Calculated properties

YBiCl6 in P4/mmm / PBE (remark: doubtful: it includes the strain energy of another functional's geometry) / excess enthalpy over a mechanical mixture of Pm-3m BiCl3 and Pm-3m YCl3: 12.9 meV per atom
Y3BiCl12 in Im-3m / PBE (remark: doubtful: it includes the strain energy of another functional's geometry) / excess enthalpy over a mechanical mixture of Pm-3m BiCl3 and Pm-3m YCl3: 9.896 meV per atom